DFT results

At the HSE level, B on Hf's site in monoclinic HfO2 [P21/c] (charge 0, spin 1/2, about C1 symmetry, nucleus: Hf with 7 O at 2.03 to 2.20 Å, 2.18 Å from the atom with the most spin) (remark: the isotropic part lacks core polarization) shows an isotropic hyperfine coupling constant of ¹⁷⁷Hf of -22.9 MHz and a ¹⁷⁷Hf dipolar HFC A_dip (A∥ = A_iso + 2A_dip) of -0.75 MHz.